{"compound": "Sc2InN3", "space_group": "C2/c", "system": "(010) surface, 14.4 Å film", "method": "GAM", "ionization energy [eV]": 4.06}
{"compound": "Ta8W(100)", "space_group": "I4/mmm", "system": "19.6 Å film", "method": "DFT-r2SCAN", "work function Φ [eV]": 3.79}
{"compound": "V4W3Cr", "space_group": "P4/mmm", "method": "DFT-HSE06", "average DOS within approximately ±0.2 eV of the Fermi level [states/eV per atom]": 0.734}
{"compound": "Ba6NiAu(11-20)", "space_group": "P-31c", "system": "7.7 Å film", "method": "DFT-r2SCAN", "average DOS within approximately ±0.2 eV of the Fermi level [states/eV per atom]": 0.969}
{"compound": "Hf2ZrSiC4(11-20)", "space_group": "P3m1", "system": "7.0 Å film", "method": "HSE12s", "remark": "doubtful: it includes the strain energy of another functional's geometry", "surface formation energy [J/m2]": 1.77}
{"compound": "Y2BiO2", "space_group": "I4/mmm", "system": "Cr substituting for Bi, 1 in 5", "method": "DFT-HSE06", "total spin magnetic moment of the cell [μB]": 4, "largest on-site spin moment [μB]": 4.482}
{"compound": "Hf4Nb2TiC7", "space_group": "Imm2", "system": "Ge incorporated on the C sublattice (site 3 of 7), 1 in 14", "method": "DFT-PBEsol", "energy of substitution [eV]": 2.75}
{"compound": "Sc3Rh2Al(110)", "space_group": "P4/mmm", "system": "9.1 Å film", "method": "SG4", "remark": "doubtful: it includes the strain energy of another functional's geometry", "surface formation energy [J/m2]": 1.68}
{"compound": "SrHgO2", "space_group": "R-3m", "system": "neutral antisite Hg on the Sr sublattice, 28-atom cell, from the pure elements", "method": "DFT-r2SCAN", "remark": "doubtful: it includes the strain energy of another functional's geometry", "formation enthalpy [eV]": 6.33}
{"compound": "Ti2W2C3", "space_group": "C2/m", "method": "MACE-MPA-0 (machine-learned potential)", "lowest zone-centre optic mode frequency (negative when imaginary) [cm⁻¹]": 126.0}
{"compound": "Ag3Al", "system": "(11-20) film, about 9 Å thick", "method": "DFT-HSE06", "remark": "doubtful", "work function Φ [eV]": 4.22}
{"compound": "Rh6Al2B(111)", "space_group": "Fm-3m", "system": "18.0 Å film", "method": "optB88-vdW", "remark": "doubtful: it includes the strain energy of another functional's geometry", "surface formation energy [J/m2]": 2.03}
{"compound": "Cs4PbGe3Sb4", "space_group": "Cm", "method": "DFT-r2SCAN", "hole conductivity effective mass (directional harmonic mean) [m₀]": 0.243, "enthalpy of mixing ΔH_mix from the P63mc end members CsGeSb and CsPbSb [meV/atom]": 15.31}
{"compound": "Hf3SnSe6Te2", "system": "isolated sheet", "method": "DFT-HSE06", "average DOS within approximately ±0.4 eV of the Fermi level [states/eV per atom]": 0.094}
{"compound": "Y3Ru2Ni", "space_group": "P4/mmm", "system": "neutral antisite Ru on the Y sublattice (8-fold site), 24-atom cell", "method": "r2SCAN+rVV10", "average DOS within approximately ±0.4 eV of the Fermi level [states/eV per atom]": 0.583, "degree of spin polarisation around EF [%]": -2.61, "total spin magnetic moment of the cell [μB]": 3.36, "largest on-site spin moment [μB]": 1.512}
{"compound": "Ga3NP2", "space_group": "R3", "system": "S substituting for P (site 2 of 2), 1 in 8", "method": "DFT-r2SCAN", "cell length a [Å]": 6.327, "cell parameter along the c axis [Å]": 17.82, "⟨dNN⟩ (dopant site, 4-fold coordination) [Å]": 2.463, "atomic volume change ΔΩ/Ω0 [%]": 1.239}
{"compound": "MgCdSSe(110)", "space_group": "Pmn2_1", "system": "10.8 Å film", "method": "sX-LDA", "remark": "doubtful: it includes the strain energy of another functional's geometry", "surface formation energy [J/m2]": 0.48}
{"compound": "SrY2Ni4Ga2", "space_group": "C2/m", "system": "neutral Ni vacancy (9-fold site), 27-atom cell", "method": "DFT-r2SCAN", "average DOS within approximately ±0.4 eV of the Fermi level [states/eV per atom]": 0.635}
{"compound": "Zr3Sn", "system": "(001) thin film, about 10 Å thick, with Pb for the outermost Sn", "method": "DFT-HSE06", "average DOS within approximately ±0.2 eV of the Fermi level [states/eV per atom]": 0.840}
{"compound": "CrInSe3", "space_group": "Cmc21", "method": "vdW-DF-cx", "magnetization M [μB/atom]": 0.60}
{"compound": "Al2Te3", "space_group": "I41md", "method": "DFT-PBEsol", "V/N [Å^3/atom]": 34.6}
{"compound": "HfTi5Nb2N8", "space_group": "I4/mmm", "system": "neutral native N interstitial, 32-atom cell, from the pure elements", "method": "r2SCAN+SOC", "formation enthalpy [eV]": 3.47}
{"compound": "InAl2B2As5", "space_group": "R3m", "method": "DFT-PBEsol", "second-order elastic constant C44 [GPa]": 35.91, "Poisson's ratio (Voigt–Reuss–Hill average)": 0.266, "empirically predicted hardness HV [GPa]": 6.627, "longitudinal wave speed cL in a polycrystal [km s⁻¹]": 5.416, "shear sound speed (polycrystalline) [km s⁻¹]": 3.059, "Debye temperature (elastic) [K]": 373.2}
{"compound": "Ba5SeS3Te", "space_group": "Cm", "method": "DFT (LDA)", "remark": "doubtful: it includes the strain energy of another functional's geometry", "formation energy from the elements [eV per atom]": -2.22}
{"compound": "Cs2AuCdO(010)", "space_group": "P2_1/m", "system": "9.7 Å film", "method": "DFT-HSE06", "computed minimum direct band gap [eV]": 0.838}
{"compound": "Sc4PdAu2Ga", "space_group": "R-3m", "system": "neutral antisite Sc on the Pd sublattice, 32-atom cell, from the pure elements", "method": "r2SCAN+SOC", "remark": "doubtful: it includes the strain energy of another functional's geometry", "formation enthalpy [eV]": 2.32}
{"compound": "In2SSe2", "space_group": "C2/m", "system": "isolated sheet, 2 layers", "method": "HISS", "CBM depth below vacuum [eV]": 4.43}
{"compound": "Sc4Ga2O", "system": "(100) film, about 8 Å thick (on the ordered crystal's own axes)", "method": "DFT-r2SCAN", "work function Φ [eV]": 3.10}
{"compound": "Y6ScGaN8", "space_group": "R-3m", "system": "neutral Y vacancy (site 3 of 3), 48-atom cell, from the pure elements", "method": "DFT-PBEsol", "formation enthalpy [eV]": 9.01}
{"compound": "Ag3Al5(110)", "space_group": "P4/mmm", "system": "8.1 Å film", "method": "DFT-r2SCAN", "⟨dNN⟩ [Å]": 2.801, "film thickness t from the outermost nuclear positions [Å]": 6.026, "shortest interatomic contact [Å]": 2.783}
{"compound": "ScNi2Al3", "space_group": "P63/mmc", "system": "neutral Al-on-Ni antisite, 48-atom cell", "method": "vdW-DF-cx", "average DOS within approximately ±0.4 eV of the Fermi level [states/eV per atom]": 0.437}
{"compound": "CsSiTe3", "space_group": "Cc", "system": "neutral Si vacancy (site 1 of 2), 40-atom cell", "method": "DFT-HSE06", "computed largest gap near EF [eV]": 1.732, "computed E_gap (HOMO-LUMO) [eV]": 1.732}